GGA-PBEsol run on trigonal K₁.₅Na₀.₅SeO₄, niobium-for-selenium substitution, on 1 of 6 sublattice sites finished: energy of substitution = -3.41 eV
GGA-PBE run on Rb2CaZnBr6 [Fm-3m] finished: CBM effective mass = 0.32 m₀
GGA-PBE run on Al₅InN₆ [P3m1] finished: calculated largest energy gap near the Fermi level = 1.470 eV, calculated E_LUMO − E_HOMO = 1.470 eV
GGA-PBEsol run on Ag₂TlI₃ [Cmcm] finished: cell parameter a = 10.52 Å, lattice constant b = 14.15 Å, lattice constant c = 5.619 Å
PBE+rVV10L run on ordered Cd₀.₅Zn₀.₅ClBr [Cm], freestanding sheet, 2-layer-thick film finished: EA = 3.88 eV
GGA-PBE run on MnCdTe₂ [R3m], (11-20)-oriented surface, d_slab = 6.9 Å (remark: not the ground state) finished: EA = 4.38 eV
PET-OMat-S (machine-learned potential) run on Si4C [R3m], (11-20) surface, 7.0 Å film finished: surface energy per unit area = 0.89 J/m^2
PBE+D3(BJ) run on Hf2TiS3Se3 [P3m1], Cl substituting for Se (site 1 of 3), 1 in 12 finished: cell parameter a = 3.598 Å, lattice constant c = 17.51 Å, avg. dopant–NN distance (3 neighbors) = 2.587 Å, change in average atomic volume = 0.065 %
GGA-PBE run on Pb2SeS [P4/mmm] finished: cell volume per atom = 28.6 A^3/atom
r²SCAN run on Co3Pt [Pm-3m], (111) surface, 6.2 Å film finished: electron work function = 5.02 eV
GGA-PBE run on In₂AlSc₃N₆ [C2/m], (100)-oriented surface, d_slab = 14.1 Å finished: EA = 3.49 eV
HSE06@PBE run on Rh₄MgCaO₈ [F-43m] finished: calculated energy gap = 2.84 eV
GGA-PBE run on ordered Sc₀.₅In₀.₅N [P3m1], (11-20)-oriented surface, d_slab = 3.6 Å finished: EA = 2.96 eV
MACE-MPA-0+D3(BJ) (machine-learned potential) run on scandium orthoaluminate (ScAlO₃) [C2/m] finished: ΘD (elastic) = 710.0 K
GGA-PBEsol run on FeCeSi, (100) thin film, thickness t ≈ 8 Å (ordered-cell indices), Sn substitution at the outermost Si sites finished: electron work function = 3.43 eV
GGA-PBEsol run on NiCu5 [C2/m] finished: cell volume per atom = 11.2 A^3/atom